Calculated properties

HfMn$_7$Na$_{32}$O$_{32}$ in P1 by r²SCANh -> mean atomic volume 13.4 Å³ per atom
MgSb$_2$Sr$_2$ in Cmc2$_1$ by r²SCAN+rVV10 -> computed energy band gap 1.17 eV
O$_7$Sr$_3$Zr$_2$ in Ccce by r2SCAN -> ΔH$_f$ -3.47 eV per atom
cubic spinel zinc indate by PBEsol -> ΔH$_f$ -1.57 eV per atom
CaGe2O5 in P-1, start: r²SCAN by G0W0 from r²SCAN -> lowest direct E$_g$^QP (G0W0 from r2SCAN) 5.51 eV, direct QP gap minus fundamental QP gap (G_0W_0 from r2SCAN) 0.03 eV
MgNaO$_6$WY in Pc by an optimally tuned hybrid (PBE-based, with a spin-orbit correction) -> computed band gap indirectness (E$_{dir}$ − E$_g$) from the optimally tuned hybrid 0.01 eV
Y2PtGa3 in Cm, (20-1) surface by r2SCAN (remark: on the first side of (20−1), with the saddle 0.58 eV below the gas) -> r2SCAN activation energy for H$_2$S dissociation from the gas phase 0.00 eV
Al$_9$GeMn$_3$ in P6$_3$/mmc by r2SCAN -> D$_{calc}$ 4.18 g/cm3, energy relative to competing phases 33 meV atom⁻¹, cohesive energy per atom 3.70 eV per atom, density of states at the Fermi level 0.50 per eV per atom
As$_3$CV$_5$ in P6$_3$/mcm by PBEsol -> ΔH$_f$ -0.53 eV per atom
Bi3CoNb12O36 in P1 by r2SCAN -> shear modulus of elasticity 51 GPa, modulus of elasticity 114 GPa
AlNiY in P$\bar{6}$2m by r2SCAN -> ΔH$_f$ -0.59 eV per atom
CaGa$_4$Ir$_4$La in P4/mmm, (001) surface by the study of adsorption in HSE06 (starting from r²SCAN's structures) -> HSE06-calculated hydrogen adsorption energy ΔE_H -0.28 eV, HSE06-calculated sulfur adsorption energy ΔE_S -1.141 eV, HSE06 adsorption energy difference ΔE_H* − ΔE_S* 0.86 eV
AgCdGaTe$_3$ in I$\bar{4}$2d, (110) surface, against: TiO2 by HSE06, as a correction to r²SCAN+rVV10 -> E$_{vac}$ − E$_{VBM}$ (HSE06) 5.45 eV, HSE06 electron affinity 4.12 eV
La$_3$Mn$_4$Sn$_4$ in Immm by r2SCAN -> mean atomic volume 24.8 Å³ per atom
AlSc$_4$Tl in P$\bar{6}$m2, (0001) surface by r2SCAN -> surface formation energy 1.31 J/m2
Mn5SiB2 in I4/mcm by r²SCAN, for its lowest face -> surface energy 2.12 J/m2, workfunction ϕ 4.60 eV